First-principles data

DFT (r2SCAN) predicts that chromous sulfide in P6$_3$/mmc (remark: not the ground state) has a theoretical density of 4.188 g/cm^3, an avg. NN distance r$_{NN}$ of 2.555 Å, a lattice parameter a of 3.574 Å, a c of 6.025 Å and a ⟨d$_{NN}$⟩ (Cr site, 6-fold coordination) of 2.555 Å. In the lab, CrS (P63/mmc) shows a density of 4.85 g/cm³ (hexagonal) and a = 3.455, c = 5.766 Å (NiAs type). r2SCAN+D3(BJ) gives Zr3S2Se4 in P3m1 a theoretical density of 4.910 g/cm^3, an avg. NN distance r$_{NN}$ of 2.633 Å, a lattice parameter a of 3.746 Å, a c of 18.19 Å and a ⟨d$_{NN}$⟩ (Zr site, 6-fold coordination) of 2.647 Å. DFT-PBEsol predicts that copper gold sulfide (Cu$_3$AuS$_2$) in R32 has a theoretical density of 6.868 g/cm^3, an avg. NN distance r$_{NN}$ of 2.180 Å, a lattice parameter a of 6.894 Å, a c of 7.960 Å and a ⟨d$_{NN}$⟩ (Cu site, 2-fold coordination) of 2.157 Å. DFT (r2SCAN) gives bismuth nickel fluoride (BiNi$_2$F$_9$) in P321 a theoretical density of 5.376 g/cm^3, an avg. NN distance r$_{NN}$ of 1.907 Å, a lattice parameter a of 4.982 Å, a c of 7.147 Å and a ⟨d$_{NN}$⟩ (Ni site, 6-fold coordination) of 1.878 Å. DFT (r2SCAN) predicts that NaTe in P63/mmc (at 0.5 GPa) (remark: doubtful: the cell's symmetry or starting geometry may have kept it from a lower structure) has a theoretical density of 3.979 g/cm^3, an avg. NN distance r$_{NN}$ of 3.142 Å and a ⟨d$_{NN}$⟩ (Na site, 6-fold coordination) of 3.196 Å. DFT (r2SCAN) predicts that iron iridium silicide (Fe$_6$IrSi) in R$\bar{3}$m has a theoretical density of 9.520 g/cm^3, an avg. NN distance r$_{NN}$ of 2.464 Å, a lattice parameter a of 4.080 Å, a c of 20.16 Å and a ⟨d$_{NN}$⟩ (Si site, 8-fold coordination) of 2.492 Å. DFT-PBEsol gives TbTe in Fm-3m (-2% biaxial strain in the (110) plane) a theoretical density of 8.390 g/cm^3, an avg. NN distance r$_{NN}$ of 3.012 Å, a minimum distance from Te to its nearest neighbors of 3.012 Å and a longest Te–neighbour distance in the first coordination sphere of 3.069 Å. r2SCAN+rVV10 predicts that tantalum molybdenum telluride (TaMo$_3$Te$_8$) in Imm2 has a theoretical density of 7.896 g/cm^3, an avg. NN distance r$_{NN}$ of 2.734 Å, a lattice parameter a of 3.588 Å, a b lattice parameter of 28.12 Å, a c of 6.209 Å and a ⟨d$_{NN}$⟩ (Te site, 3-fold coordination) of 2.743 Å.